* barium magnesium tantalum nitride (BaMgTaN3) (No. 63): r2SCAN average Bader charge of Ba 1.40 e, average Bader charge of Mg 1.71 e, average Bader charge of Ta 2.46 e, average Bader charge of N -1.86 e